## OH-terminated amorphous HfO2 (6.7 OH nm⁻²), reaction O-H* + Hf(MeCp)2Me(OMe) → O-Hf(MeCp)2(OMe)* + CH4 (Hf(MeCp)2Me(OMe) = methoxo(methyl)bis(methylcyclopentadienyl)hafnium) at a full inhibitor layer of trimethoxy(propyl)silane (bound by Si(nPr)(OMe)3 + H* → SiC5H13O2* + CH4O; 2.5 per nm²), supercell area 1.19 nm², p_gas = 10 Pa
transition-state theory on optB88-vdW//r2SCAN+rVV10 results
remark: not checked against measurements; from a constrained structure, not a true saddle; one patch of a glass that a learned potential made; with estimated vibrations
log10[k(250 °C)/s⁻¹] for the adsorbed precursor state reacting: -35.5